First-principles data

crystal; case; functional; remark; result
clean Ru(10-10); "reaction MoO2Cl2 → MoO2Cl* + Cl* at a full inhibitor layer of (dimethylamino)trimethylsilane (bound by SiMe3(NMe2) → SiC5H14N* + ½ H2; 2.2 per nm²), less one molecule per cell,, 0.92 nm² cell"; r2SCAN+rVV10; "not checked against measurements; r2SCAN+rVV10's magnetism here may be an artefact"; transition-state energy relative to the separated reactants -4.12 eV
a-SiO2 with a surface OH coverage of 4.1 per nm²; "reaction C8H11O2Si* + H2O → C8H12O3Si + H* at a full inhibitor layer of trimethoxy(phenyl)silane (bound by SiPh(OMe)3 + H* → SiC8H11O2* + CH4O; 2.1 per nm²), 1.45 nm² cell, gas at 10 Pa"; transition-state theory on HSE06-D3(BJ)//r2SCAN+rVV10; "r2SCAN+rVV10 missed its lab check on layers' densities and losses; a higher saddle may lie on the way; one patch of a glass that a learned potential made; the slab has a lower form"; "activation energy for reaction out of the adsorbed state from the Arrhenius equation at 250 °C 1.60 eV; log k (base 10, k in s⁻¹) for the surface reaction from the adsorbed state at 250 °C -3.4; lg(k_rev/s⁻¹), T = 250 °C 1.9; decadic logarithm of the reaction probability per incident molecule at 250 °C -14.8"
amorphous MoO3 with 4.1 OH per nm² (a model of molybdenum's native oxide); "H2O adsorbed on a full inhibitor layer of butylphosphonic acid (bound by BuPO3H2 + OH* → PC4H10O3* + H2O; 3.4 per nm²), 1.46 nm² cell"; optB88-vdW//r2SCAN+rVV10; "r2SCAN+rVV10 missed its lab check on layers' densities and losses; one patch of a glass that a learned potential made"; adsorption energy of the intact molecule, negative when bound -0.48 eV
bare TiN(100); "reaction [C4H11Si]* + Ru(tmm)(CO)3 → [C4H11Si]Ru(tmm)(CO)2* + CO (Ru(tmm)(CO)3 = tricarbonyl(trimethylenemethane)ruthenium) at a full inhibitor layer of butylsilane (bound by SiH3(nBu) → SiC4H11* + ½ H2; 5.6 per nm²), less one molecule per cell,, 1.78 nm² cell, gas at 10 Pa"; transition-state theory on rev-vdW-DF2//r2SCAN+rVV10; "not checked against measurements; from a constrained structure, not a true saddle; with estimated vibrations"; log k (base 10, k in s⁻¹) for the surface reaction from the adsorbed state at 250 °C -33.8
pristine cubic TaN(100), distorted; "reaction Mo(cht)(CO)3 → C10H7MoO3* + H* (by C-H scission, on the surface's metal atoms; Mo(cht)(CO)3 = tricarbonyl(cycloheptatriene)molybdenum), 1.54 nm² cell"; r2SCAN+rVV10; "this method missed its lab check on barriers; a structure isn't fully relaxed; the ideal slab's distortion is peculiar to this cell"; transition-state energy relative to the separated reactants -2.90 eV
amorphous WO3 with 4.1 OH per nm² (a model of tungsten's native oxide); "reaction O-[C6H11]* + HfCl4 → O-HfCl3* + [C6H11]Cl at a full inhibitor layer of 3-hexyne (bound by hexyne + H* → C6H11*; 2.7 per nm²), less one molecule per cell,, 1.46 nm² cell, gas at 10 Pa"; transition-state theory on rev-vdW-DF2//r2SCAN+rVV10; "not checked against measurements; from a constrained structure, not a true saddle; its electronic state is in doubt; one patch of a glass that a learned potential made; other bonds change too; with estimated vibrations"; log k (base 10, k in s⁻¹) for the surface reaction from the adsorbed state at 250 °C -12.3
a-InGaZnO4 with a surface OH coverage of 6.9 per nm²; reaction O-H* + Hf(MeCp)2Me(OMe) → O-Hf(MeCp)2Me* + MeOH (Hf(MeCp)2Me(OMe) = methoxo(methyl)bis(methylcyclopentadienyl)hafnium), 1.16 nm² cell, gas at 10 Pa; transition-state theory on r2SCAN+rVV10; "this method missed its lab check on sticking probabilities; one patch of a glass that a learned potential made; the slab has a lower form; with estimated vibrations"; "log10 of the net turnover frequency in s⁻¹ at 150 °C, neglecting competing reactions 4.1; log10 of the net turnover frequency in s⁻¹ at 250 °C, neglecting competing reactions 4.1; log10 of the net turnover frequency in s⁻¹ at 350 °C, neglecting competing reactions 3.6; log10 of the net turnover frequency in s⁻¹ at 450 °C, neglecting competing reactions 2.7"
β-Mo2N-type W2N(001), tetragonal, bare; "reaction Ru(EtCp)2 → C14H17Ru* + H* (by C-H scission, on the surface's metal atoms; Ru(EtCp)2 = bis(ethylcyclopentadienyl)ruthenium) at a full inhibitor layer of (dimethylamino)trimethylsilane (bound by SiMe3(NMe2) → SiC5H14N* + ½ H2; 2.0 per nm²), 1.46 nm² cell, gas at 10 Pa"; transition-state theory on optB88-vdW//r2SCAN+rVV10; "not checked against measurements; assumes that the H is carried off; its electronic state is in doubt; the slab has a lower form; the top may be a constrained point on the way into the layer; with estimated vibrations"; "log10 of the net turnover frequency in s⁻¹ at 150 °C, neglecting competing reactions -6.6; log10 of the net turnover frequency in s⁻¹ at 250 °C, neglecting competing reactions -5.8; log10 of the net turnover frequency in s⁻¹ at 350 °C, neglecting competing reactions -5.2"
clean Cu(111); "reaction C8H20NSi* → CH2* + C7H18NSi* at a full inhibitor layer of butyl(dimethylamino)dimethylsilane (bound by SiMe2(nBu)(NMe2) → SiC8H20N* + ½ H2; 1.3 per nm²), 1.48 nm² cell"; transition-state theory on rev-vdW-DF2//r2SCAN+rVV10; "r2SCAN+rVV10 missed its lab check on layers' densities and losses; an unconfirmed saddle; other bonds change too; the products may lie far above their lowest places; the saddle may be that of another motion; with estimated vibrations"; lg(k_rev/s⁻¹), T = 250 °C 9.1
bare Mo(110); "MoF6 adsorbed on a full inhibitor layer of butanethiol (bound by BuSH → C4H9S* + ½ H2; 5.9 per nm²), less one molecule per cell,, 1.54 nm² cell"; rev-vdW-DF2//r2SCAN+rVV10; not checked against measurements; adsorption energy of the intact molecule, negative when bound -1.76 eV
clean W(110); "reaction HfCp2Me2 → Hf(C5H5)2Me* + Me* (HfCp2Me2 = bis(cyclopentadienyl)dimethylhafnium) at a full inhibitor layer of aniline (bound by aniline → C6H6N* + ½ H2; 2.7 per nm²), less one molecule per cell,, 1.48 nm² cell, gas at 10 Pa"; transition-state theory on rev-vdW-DF2//r2SCAN+rVV10; "not checked against measurements; a lower path may exist; with estimated vibrations"; "activation energy for reaction out of the adsorbed state from the Arrhenius equation at 250 °C 0.75 eV; log k (base 10, k in s⁻¹) for the surface reaction from the adsorbed state at 250 °C 2.8; lg(k_rev/s⁻¹), T = 250 °C 5.3; log10(forward TOF / s⁻¹) at 250 °C, without the back reaction -3.0"
AlN(0001), with NH2 on three in four of the top Al atoms and NH3 on the rest, carrying the product of Mo(cht)(CO)3 → Mo(cht)(CO)2* + CO; reaction Mo(cht)(CO)2* + H2 → Mo(cht)(CO)2(H2) (which leaves the surface), 1.00 nm² cell; rev-vdW-DF2//r2SCAN+rVV10; "not checked against measurements; the polar slab has an unscreened field"; reaction energy from the separated reactants to the separated products 0.38 eV
HfO2(-111) (monoclinic, hydroxylated, terminal OH 2.3/nm², bridging OH 2.3/nm²); "reaction Hf(NMe2)4 → Hf(NMe2)3* + NMe2* (Hf(NMe2)4 = tetrakis(dimethylamido)hafnium) at a full inhibitor layer of aniline (bound by aniline + OH* → C6H6N* + H2O; 4.6 per nm²), 1.31 nm² cell, gas at 10 Pa"; transition-state theory on HSE06-D3(BJ)//r2SCAN+rVV10; "not checked against measurements; from a constrained structure, not a true saddle; the inhibitors move aside, over an unknown barrier; with estimated vibrations"; log k (base 10, k in s⁻¹) for the surface reaction from the adsorbed state at 250 °C -113.2
hydroxylated hexagonal La2O3(0001), with 10.0 OH per nm²; reaction MoF6 → MoF5* + F*, 1.20 nm² cell; rev-vdW-DF2//r2SCAN+rVV10; "r2SCAN+rVV10 missed its lab check on barriers; other bonds change too; the slab has a lower form; the surface has many forms, and lower ones may exist"; transition-state energy relative to the separated reactants -2.32 eV
disordered RuO2 on Ru(0001) with an OH density of 3.8 nm⁻² (ruthenium native-oxide model); reaction Mo(NtBu)2(NMe2)2 → Mo(NtBu)2(NMe2)* + NMe2* (Mo(NtBu)2(NMe2)2 = bis(tert-butylimido)bis(dimethylamido)molybdenum), 1.57 nm² cell; optB88-vdW//r2SCAN+rVV10; "not checked against measurements; a structure isn't fully relaxed; its electronic state is in doubt; one patch of a glass that a learned potential made"; energy change from isolated reactants to adsorbed products, surface annealed -2.59 eV
clean NiAl(110); butanethiol adsorbed, 0.92 nm² cell; optB88-vdW//r2SCAN+rVV10; not checked against measurements; adsorption energy of the intact molecule, negative when bound -0.86 eV
adsorbate-free (010) face of NiSi (Miller indices referred to the Pnma cell with b shortest); "reaction Hf(NEtMe)4 → C12H31HfN4* + H* (by C-H scission; Hf(NEtMe)4 = tetrakis(ethylmethylamido)hafnium), 2.26 nm² cell"; r2SCAN+rVV10; the slab has a lower form; "d_TS(C–H) of the bond cleaved in the reaction 1.63 Å; lower bound on the imaginary frequency of the transition state 906 cm-1"
4H-SiC(0001), with one H on each top Si atom; tricarbonyl(trimethylenemethane)ruthenium adsorbed, 0.98 nm² cell, gas at 10 Pa; transition-state theory on r2SCAN+rVV10; "not checked against measurements; on the hexagonally stacked one of this polytype's two terraces"; log10 of the equilibrium site occupancy (fraction of sites) by the intact molecule at 250 °C, neglecting reactions -10.4
Si(100)-(2×1), with one H on each dimer atom, carrying the product of MoOF4 → MoOF4* (with new covalent bonds, with further changes of bonds); reaction MoF4(μ-O)* + H2 → MoHF3(μ-O)* + HF, 1.18 nm² cell; optB88-vdW//r2SCAN+rVV10; "not checked against measurements; a higher saddle may lie on the way; other bonds change too; the precursor's own reaction is doubtful; the saddle may be that of another motion"; "activation barrier from the adsorbed state 0.84 eV; transition-state energy relative to the separated reactants 0.77 eV; largest local barrier along the path, from an on-path minimum 1.33 eV"
hydroxylated wurtzite ZnO(0001), with 5.6 bridging OH per nm²; "reaction O-H* + Ru(EtCp)2 → O-Ru(EtCp)* + EtCpH (Ru(EtCp)2 = bis(ethylcyclopentadienyl)ruthenium) at a full inhibitor layer of butanethiol (bound by BuSH + OH* → C4H9S* + H2O; 5.5 per nm²), less one molecule per cell,, 1.44 nm² cell, gas at 10 Pa"; transition-state theory on optB88-vdW//r2SCAN+rVV10; "not checked against measurements; from a constrained structure, not a true saddle; the final products' energy is unknown; the polar slab has an unscreened field; with estimated vibrations"; "log10 of the net turnover frequency in s⁻¹ at 150 °C, neglecting competing reactions -47.2; log10 of the net turnover frequency in s⁻¹ at 250 °C, neglecting competing reactions -38.5; log10 of the net turnover frequency in s⁻¹ at 350 °C, neglecting competing reactions -32.5"
bare WC(0001), ending in W; reaction Mo(CO)6 → MoC4O4* + CO* + CO*, 0.88 nm² cell, gas at 10 Pa; transition-state theory on optB88-vdW//r2SCAN+rVV10; "r2SCAN+rVV10 missed its lab check on sticking probabilities; a higher saddle may lie on the way; an upper limit; no saddle was found; other bonds change too"; "log10 of the net turnover frequency in s⁻¹ at 150 °C, neglecting competing reactions 4.2; log10 of the net turnover frequency in s⁻¹ at 250 °C, neglecting competing reactions 4.2; log10 of the net turnover frequency in s⁻¹ at 350 °C, neglecting competing reactions 4.1; log10 of the net turnover frequency in s⁻¹ at 450 °C, neglecting competing reactions 4.1"
a-Al2O3 with a surface OH coverage of 7.2 per nm²; "MoCl5 adsorbed on a full inhibitor layer of FC6H4NH2 (bound by FC6H4NH2 + OH* → C6H5NF* + H2O; 3.6 per nm²), 1.11 nm² cell"; transition-state theory on r2SCAN+rVV10; "not checked against measurements; one patch of a glass that a learned potential made; the adsorbed precursor is ionized, so this holds only at about one per cell; the slab has a lower form; with estimated vibrations"; "molecular desorption activation energy from the local Arrhenius slope at 400 °C 1.05 eV; log10 of the desorption prefactor of the molecularly adsorbed species in s⁻¹ at 400 °C 16.5; common logarithm of k_des in s⁻¹ for the molecularly adsorbed species leaving intact at 250 °C 6.4; common logarithm of k_des in s⁻¹ for the molecularly adsorbed species leaving intact at 400 °C 8.7; common logarithm of k_des in s⁻¹ for the molecularly adsorbed species leaving intact at 550 °C 10.1"
OH-terminated wz-CoO(0001), 5.7 bridge-bonded OH per nm², a model for cobalt's native oxide; reaction HfCp2Me2 → Hf(C5H5)2Me* + Me* (HfCp2Me2 = bis(cyclopentadienyl)dimethylhafnium), 1.40 nm² cell, gas at 10 Pa; transition-state theory on HSE06-D3(BJ)//r2SCAN+rVV10; "r2SCAN+rVV10 missed its lab check on sticking probabilities; a lower path may exist; the product can fall back, so it assumes a further step that takes 1 s"; "log10 of the net turnover frequency in s⁻¹ at 150 °C, neglecting competing reactions 0.6; log10 of the net turnover frequency in s⁻¹ at 250 °C, neglecting competing reactions -0.3; log10 of the net turnover frequency in s⁻¹ at 350 °C, neglecting competing reactions -2.2; log10 of the net turnover frequency in s⁻¹ at 450 °C, neglecting competing reactions -3.9"